Calculated properties

compound, symmetry, system, theory, remark, result
monoclinic HfO2, -, "complex formed by a Si dopant on a Hf site and the O self-interstitial, charge 0, on the O site with 4 Hf at 2.14 to 2.25 Å, atom: O with 3 Hf at 2.03 to 2.07 Å and 1 O at 2.28 Å, 2.3 Å from the defect", HSE06 ΔSCF on r2SCAN geometries, such values missed their lab check, ΔE_B(O 1s) relative to the same site in the perfect lattice -0.80 eV; O 1s XPS chemical shift vs. the mean of all oxygen sites in the defect-free crystal -0.54 eV
gaseous PH2(NHtBu), -, name: (tert-butylamino)phosphine, binary-encounter-Bethe (BEB) theory on Hartree-Fock orbitals with an ωB97M-V threshold, not checked against measurements, "electron-impact ionization rate constant (Maxwellian EEDF, T_e = 2 eV) 4.7e-16 m³/s; electron-impact ionization rate constant (Maxwellian EEDF, T_e = 3 eV) 3.5e-15 m³/s; electron-impact ionization rate constant (Maxwellian EEDF, T_e = 5 eV) 2.2e-14 m³/s; electron-impact ionization rate constant (Maxwellian EEDF, T_e = 10 eV) 1.2e-13 m³/s"
Si(NH2)3–NHSi(NH2)3 in aqueous solution, -, before any attack on the bond shown by the dash, ωB97M-V/SMD//B3LYP-D4, -, Wiberg index of the scissile Si–N bond to the leaving group 0.76; intrinsic atomic orbital partial charge on the central silicon atom 1.73 e; IAO-derived partial atomic charge on the N being displaced -1.21 e; E(HOMO) -8.994 eV; LUMO energy (may be a diffuse state) 0.730 eV
unsupported 6-cation-layer slab model of the rutile (P42/mnm) SnO2 (100) surface, -, bare, one-shot HSE06 on r2SCAN+rVV10 orbitals and geometries, not checked against measurements, γ_surf (mean of both faces) 1.34 J/m2; relative energy E_rel (bulk P42/mnm rutile = 0) 424.8 meV per cation
Al2O3 on GaN(0001), -, O atom (bonded to 3 Al at 1.72 to 1.89 Å; 3.7 Å from the defect's centre; 2.9 Å into the amorphous Al2O3 from the interface at the Ga face (0001) of GaN) at an O vacancy (charge 0; 2.7 Å into the amorphous Al2O3 from the interface at the Ga face (0001) of GaN) in a stack, r2SCAN ΔSCF on HSE06 geometries, atoms' shifts narrowly missed their lab check; one small model of the interface; the glass has partly ordered, "ΔBE (O 1s, same atom, with defect minus without) -0.04 eV"
GaN, -, "Ga self-interstitial, net spin 1 μB at charge +2 and 0 μB at charge +1", HSE06 + one-dimensional multiphonon theory, "one vibration describes it poorly; near or past the s-wave limit, so it only shows fast capture; such values missed their lab check badly, and real capture can be far faster", "electron capture cross section by direct multiphonon emission at 300 K for the defect in charge state +2 1.4e-12 cm²; electron capture cross section by direct multiphonon emission at 150 K for the defect in charge state +2 2.7e-12 cm²; electron capture cross section by direct multiphonon emission at 450 K for the defect in charge state +2 9.9e-13 cm²; direct multiphonon electron capture coefficient at 300 K for the defect in charge state +2 3.6e-05 cm³/s; activation energy of the electron capture cross-section near 300 K, charge state +2 -0.02 eV"
CH2CC* → CHCC* + H* on Mo(110), -, -, harmonic transition-state theory on r2SCAN+rVV10//rev-vdW-DF2, the same calculation in rev-vdW-DF2 missed its lab check on barriers, "base-10 logarithm of the forward reaction rate constant in s⁻¹ at 200 °C 8.6; base-10 logarithm of the forward reaction rate constant in s⁻¹ at 300 °C 9.3; base-10 logarithm of the forward reaction rate constant in s⁻¹ at 400 °C 9.8; log10 of the reverse rate constant in s⁻¹ at 300 °C, per site at unit coverages 4.0"
reaction Ni(dmap)* → Ni* + dmap* on Al/Ni-terminated NiAl(110), -, dmap: 1-dimethylamino-2-propoxide, rev-vdW-DF2, this method missed its lab check, activation energy from the adsorbed reactant 0.83 eV
clean InP(110) surface, -, "reaction PH2C(CH3)3(g) → PHC(CH3)3* + H* (dissociative adsorption; PHC(CH3)3 goes to the In atom and H to the P atom) at two top atoms that surface each other across a trough (bare In and bare P), 1.47 nm² cell", RPBE//r2SCAN+rVV10, r2SCAN+rVV10 missed its lab check on barriers, barrier height ΔE‡ referenced to the adsorbed reactant state 0.64 eV; barrier height measured from the separated reactants 0.36 eV; reverse barrier height 0.15 eV
gas-phase dissociative ionization e⁻ + SiMe2Cl2 → SiMeCl2 + CH3⁺ + 2 e⁻, -, -, B2GP-PLYP-D3(BJ)//ωB97X-D3(BJ), not checked against measurements, reaction threshold energy from thermochemistry at 0 K 13.67 eV
O at an interstitial site in amorphous Ga-Zn oxide (Ga:Zn = 1:2 at. ratio), -, "at a site where it rests at charge 0 as a peroxide ion, with O bonded to Ga at 1.95 Å, Zn at 2.07 Å, Zn at 2.25 Å, and O bonded to Zn at 2.07 Å, Zn at 2.09 Å, Fermi level at the conduction band minimum, against ½O2", HSE06 (relaxed in HSE06), "a learned potential made the glass; not checked against measurements, and a related check on crystals missed; one site in one model", "E_form, charge state 0 0.79 eV; E_form, charge state -1 -0.61 eV; E_form, charge state -2 -2.24 eV"
amorphous phase of In-Ga-Zn-O with 2:1:3 cation stoichiometry, -, "O atom (bonded to 1 In, 1 Ga and 2 Zn; 3.02 Å from the defect) at an O vacancy holding two H (charge +2; as one H on metal and a hydroxyl; the missing O was bonded to 1 In and 3 Zn; nearest metals Zn at 1.7 Å, Zn at 2.2 Å, Zn at 2.2 Å, In at 2.5 Å and Zn at 3.0 Å)", LAK on r2SCAN geometries, such values missed their lab check; a learned potential made the glass, ¹⁷O quadrupole coupling C_Q (eQV_zz/h) 3.83 MHz
"e + SeO(OH)2 → OH + SeO(OH)+ + 2e (dissociative ionization, gas phase)", -, -, B2GP-PLYP-D3(BJ)//ωB97X-D3(BJ), not checked against measurements, reaction threshold energy from thermochemistry at 0 K 11.73 eV
2H-MoSe2 (P63/mmc) with P on 1.56% of the Se sites (5.0×10²⁰ cm⁻³), -, "bulk layered crystal, periodic array of neutral dopants, at the undoped r2SCAN+rVV10 lattice, no spin-orbit coupling", r2SCAN on r2SCAN+rVV10 geometries, not checked against measurements; the sampled k-points may miss some valleys, penetration of the Fermi level into the valence band 0.178 eV; conduction band minimum relative to the Fermi level 1.115 eV
the reaction Al(Me-amd)* → Al* + Me-amd* on Al-terminated θ-CuAl2(001) precovered with 10.9 Al per nm², -, "1.46 nm² cell, Me-amd: N,N'-dimethylacetamidinate", harmonic transition-state theory on r2SCAN+rVV10//rev-vdW-DF2, the same calculation in rev-vdW-DF2 missed its lab check on clean surfaces' barriers; an adsorbed state may be short-lived; the saddle has no imaginary mode on a rigid slab; the surface itself rearranges, "log10 of the reverse rate constant in s⁻¹ at 300 °C, per site at unit coverages 7.7"
gaseous TiF2, -, name: titanium difluoride, ωB97M-V//ωB97X-D3(BJ), -, Ti 4s character of the added electron's orbital in the geometry-optimised anion 68 %; Ti 3d character of the added electron's orbital in the geometry-optimised anion 28 %; root-mean-square radius of the excess electron's orbital at the optimized anion geometry 2.2 Å
amorphous InGaZnO4, -, "Zn atom (bonded to 4 O; 3.80 Å from the defect) at an O vacancy (charge +2; the missing O was bonded to 2 Ga and 1 Zn; nearest metals Ga at 2.3 Å, Zn at 2.4 Å, Ga at 2.4 Å, Ga at 3.1 Å and In at 3.5 Å)", LAK on r2SCAN geometries, "such values missed their lab check; a learned potential made the glass; the sign means little, as η is near 1", nuclear quadrupole coupling constant C_Q of ⁶⁷Zn 24.9 MHz
TaRuB, "Pmma, orthorhombic", "r2SCAN structure, axes b < c < a", HSE06 + Boltzmann transport with a constant mean free path, not checked against measurements, three-axis average of the transverse orbital MR at a field-mean free path product of 100 T nm 2.2 %; three-axis average of the transverse orbital MR at a field-mean free path product of 1000 T nm 66 %; ordinary (orbital) longitudinal magnetoresistance averaged over three axes at a field–mean-free-path product of 100 T nm 0.91 %; ordinary (orbital) longitudinal magnetoresistance averaged over three axes at a field–mean-free-path product of 1000 T nm 13 %
fluorinated (-111)-oriented slab of monoclinic HfO2 with 18.3 × 10¹⁴ fluorine atoms per cm², -, "reaction Hf* + 4 F* + 2 SiCl4(g) → Hf vacancy + HfF2Cl2(g) + 2 SiFCl3(g) at a top Hf atom (originally bonded to already come out onto the surface, 6.3 Å from its site, and has 6 F), in a rebuilt form of the surface, 1.31 nm² cell", RPBE//r2SCAN+rVV10, "r2SCAN+rVV10 missed its lab check on which materials etch; the surface has many rebuilt forms, and lower ones may exist; the surface is metastable, as it has a lower form", overall reaction energy per atom removed 0.55 eV
polar orthorhombic (Pca21) HfO2 with La on 3.12% of the cation sites and F on 1.56% of the anion sites, -, "stress-free, one quasi-random Hf31LaO63F cell", r2SCAN meta-GGA, not checked against measurements, unit-cell edge length a 5.262 Å; lattice constant b 5.055 Å; c-axis lattice parameter 5.083 Å
Hf2Si, I4/mcm, off-center Cl on Hf's site, DFT (PBEsol), not checked against measurements, defect formation energy relative to the lowest-energy Cl site at the Hf-rich limit where a native defect becomes spontaneous 5.23 eV; defect formation energy relative to the lowest-energy Cl site at the Si-rich limit where a native defect becomes spontaneous 0.00 eV; ΔE_f relative to the most stable Cl site (midpoint chemical potentials) 2.20 eV
the reaction Si2* → 2 Si* on Ru(0001), -, -, harmonic transition-state theory on optB88-vdW//rev-vdW-DF2, the same calculation in rev-vdW-DF2 missed its lab check on barriers; an adsorbate's atoms are at most weakly bonded to each other, base-10 logarithm of the forward reaction rate constant in s⁻¹ at 200 °C 10.4; base-10 logarithm of the forward reaction rate constant in s⁻¹ at 300 °C 10.8; base-10 logarithm of the forward reaction rate constant in s⁻¹ at 400 °C 11.0
O vacancy with 2 N in place of 2 O beside it near the interface of amorphous HfO2 on amorphous InGaZn4O7, -, 0.2 Å into the amorphous HfO2 from interface 1, HSE06 hybrid DFT, one site in one model; the defect moves or rebonds away from this site, "net magnetic moment (spin only) in charge state +1 1 μB; highest Hirshfeld atomic spin density, on N, q = +1 0.70 μB"
Rh(CH3C(O)CHC(CH2)O)(acac)* → Rh(acac)* + CH3C(O)CHC(CH2)O* on the Rh(211) surface, -, acac: acetylacetonate, rev-vdW-DF2, this method puts whole depositions too far uphill, Δ_rE for separately adsorbed species -0.23 eV